Computed values

Compound	Space group	System	Method	Remark	Result
SrN₂ (strontium pernitride)	I4/mmm, no. 139	cell parameters taken from CaN₂	r2SCAN	-	DOS near EF (about ±0.2 eV) 0.419 states/eV per atom; average vF 6.141 10⁵ m/s
SrCaAl2O6	P4/mmm	-0.75% uniaxial strain along [001]	PBEsol	-	DOS near EF (about ±0.2 eV) 0.635 states/eV per atom
N1 P1 Sr2 Tl2	Pmmm, no. 47	-	LAK	-	DOS near EF (about ±0.2 eV) 0.436 states/eV per atom
La3 Si2	P4/mbm, no. 127	biaxially strained by -1.5% in the (110) plane	RPBE	-	DOS near EF (about ±0.2 eV) 1.071 states/eV per atom
HfZrN2	P4/mmm	at 3 GPa	RPBE	-	DOS near EF (about ±0.2 eV) 0.323 states/eV per atom; average vF 9.731 10⁵ m/s
Fe4Co	Fmmm	+3% uniaxial strain along [100], other dimensions held	PBEsol	doubtful	DOS near EF (about ±0.2 eV) 0.939 states/eV per atom; energy relative to the unstrained structure 7.864 meV/atom
Co1 Ni1 Ru1 Si6	Imm2, no. 44	[100]–[001] shear strain: +1.5%	LDA	-	DOS near EF (about ±0.2 eV) 0.339 states/eV per atom; energy relative to the unstrained structure 0.384 meV/atom; shear stress τ 0.599 GPa
Cu1 Ni1 Rh1	P3m1, no. 156	cell parameters taken from CoNiCu	r2SCAN	-	DOS near EF (about ±0.2 eV) 0.752 states/eV per atom; average vF 4.286 10⁵ m/s; degree of spin polarisation around EF -37.77 %; highest spin magnetic moment among all atomic sites 0.713 μ_B
ordered Hf₀.₂Zr₀.₈N	I4/m, no. 87	-	PBEsol	-	DOS near EF (about ±0.2 eV) 0.339 states/eV per atom
Ni1 Pd1 Pt1 Ru3	Pmm2, no. 25	biaxially strained by +2% in the (001) plane, cell otherwise fixed	rSCAN	-	DOS near EF (about ±0.2 eV) 1.498 states/eV per atom
CoSe (cobalt monoselenide)	P6₃/mmc, no. 194	+1% strain applied along the [0001] axis	LDA	-	DOS near EF (about ±0.2 eV) 0.943 states/eV per atom
C3 Pt2 Si3 Sn2	P3m1, no. 156	biaxially strained by +2.4% in the (11-20) plane, cell otherwise fixed	optB86b-vdW	-	DOS near EF (about ±0.2 eV) 0.312 states/eV per atom